First-principles data

| formula | space group | case | functional | theoretical bandgap energy [eV] | experiment |
|---|---|---|---|---|---|
| Pb2CdS3 | Immm, orthorhombic | - | PBEsol | 0.41 | - |
| BaAg2 (11-20) | P6/mmm, hexagonal | 9.6-Å-thick slab | r²SCAN+SOC | 0.00 | - |
| Zn6S2SeTe3 | Cm | - | r2SCAN | 1.35 | - |
| V8Pt | - | (101) thin film, ≈11-Å-thick layer, film plane {310} in the underlying cubic frame | HSE06 | 0.00 | - |
| NiTa2Se6 | C2/m, monoclinic | 2D sheet, 2 layers thick | rVV10 | 0.00 | - |
| La3RhAl3Ge2 (10-10) | P-62m, hexagonal | 18.7-Å-thick slab | HISS | 0.00 | - |
| ordered Cu2Si0.5Ge0.5S3 | P1, triclinic | - | HSE06 | 1.82 | - |
| TaMoFe4 | - | (10-10) thin film, around 8 angstroms thick, outermost iron swapped out for manganese | PBEsol | 0.00 | - |
| Fr2PtH2 (100) | I4/mmm, tetragonal | 8.8-Å-thick slab | HISS | 1.11 | - |
| Co4Pt4NiRh5 | Pm, monoclinic | - | BEEF-vdW | 0.00 | - |
| TiIrP (10-10) | P-62m, hexagonal | 16.1-Å-thick slab | HSE06 | 0.00 | - |
| Fe2PtPdNi2 | P4/mmm | (101) surface, 5.1 Å film | HSE12s | 0.00 | - |
| LaAuCu2 (11-20) | R3m, rhombohedral | 6.4-Å-thick slab | optPBE-vdW | 0.00 | - |
| Nb2Co5Ir | I4/mmm, tetragonal | - | HSE06 | 0.00 | - |
| VCr | Fd-3m | (111) surface, 16.6 Å film | r2SCAN | 0.00 | - |
| Ru (0001) | R-3m, rhombohedral | 4.3-Å-thick slab | HISS | 0.00 | bulk Ru (phase not stated): band gap = 0 eV (a metal, no gap) |